{"compound": "CsF4RbTl2", "space_group": "P2/m, monoclinic", "method": "DFT-r2SCAN", "principal EFG component Vzz at the Cs site [×10²¹ V/m²]": -3.98, "Cs-site field-gradient asymmetry parameter": 0.62, "magnitude of the Cs quadrupole coupling constant [MHz]": 0.330, "highest ν_NQR(Cs) [MHz]": 0.068, "principal EFG component Vzz at the Rb site [×10²¹ V/m²]": -2.60, "Rb-site field-gradient asymmetry parameter": 0.57}
{"compound": "PdY2Zn5", "space_group": "Cmcm, orthorhombic", "method": "DFT-r2SCAN", "principal EFG component Vzz at the Pd site [×10²¹ V/m²]": 11.5, "Pd-site field-gradient asymmetry parameter": 0.06, "magnitude of the Pd quadrupole coupling constant [MHz]": 183, "highest ν_NQR(Pd) [MHz]": 54.8}
{"compound": "AsBr2Cd3I", "space_group": "Pm, monoclinic", "method": "r2SCAN+rVV10", "principal EFG component Vzz at the As site [×10²¹ V/m²]": -2.99, "As-site field-gradient asymmetry parameter": 0.44, "magnitude of the As quadrupole coupling constant [MHz]": 22.5, "highest ν_NQR(As) [MHz]": 11.6, "principal EFG component Vzz at the I site [×10²¹ V/m²]": -41.9, "I-site field-gradient asymmetry parameter": 0.12}
{"compound": "Ba2Pd4As3P", "space_group": "P-4m2", "method": "DFT-r2SCAN", "principal EFG component Vzz at the Ba site [×10²¹ V/m²]": -1.50, "Ba-site field-gradient asymmetry parameter": 0.05, "magnitude of the Ba quadrupole coupling constant [MHz]": 8.56, "highest ν_NQR(Ba) [MHz]": 4.28, "principal EFG component Vzz at the P site [×10²¹ V/m²]": -5.76, "P-site field-gradient asymmetry parameter": 0.00}